Task: estimate the DFT (r2SCAN) result for the H–vacancy complex (Hᵢ–V_O) in indium gallium zinc oxide (P2/m, No. 10) (with its cations ordered, on the O site with 1 Ga + 3 In neighbours at a mean 2.15 Å, net spin 0 μB at charge +3 and 1 μB at charge +2, in a metastable form at charge +2) (remark: one charge is never the lowest (negative U); the pair isn't bound at some charges; this method missed its lab check).
Answer: (3+/2+) CTL above the VBM 1.57 eV and (3+/2+) CTL below the CBM 0.22 eV

Task: estimate the PBEsol ΔSCF on r2SCAN+rVV10 geometries result for a C atom (in CH3In; bonded to 3 H and In) of reacted InMe3 (split into CH3In (on Ni and Si) and 2 × CH3 (on Si)) on bare NiSi(010), in the setting Pnma, whose b is the shortest axis (coverage 0.89 per nm²) (remark: its lab check passed, but had no case like this; the thin slab distorts; the surface is metastable, as it has a lower form; other products may be lower).
Answer: E_B(C 1s) (E_F = 0, calibrated to one experimental line) 283.71 eV

Task: estimate the DFT (r2SCAN) result for fluorine incorporated in place of oxygen in an amorphous In-Zn-O network (In-to-Zn ratio of 1 to 5) (charge -1, as a fluoride ion, with two electrons trapped near it, with F bonded to Zn at 1.93 Å, Zn at 2.02 Å, Zn at 2.50 Å) (remark: a learned potential made the glass; in a larger cell the conduction band may take its electrons).
Answer: harmonic frequency of the defect's highest localized mode with the host clamped 441 cm-1 and QTAIM charge of that F atom -0.80 e

Task: estimate the ωB97M-V//PBE0-D3(BJ) result for the gas-phase reaction Sc(OtBu)3 → Sc(OH)(OtBu)2 + Me2C=CH2 (remark: not checked against measurements).
Answer: ΔrH(298 K) 67.3 kJ/mol, Gibbs energy change on reaction at 298 K and 1 bar 15 kJ/mol, Gibbs energy change on reaction at 500 K and 1 bar -23 kJ/mol and Gibbs energy change on reaction at 700 K and 1 bar -61 kJ/mol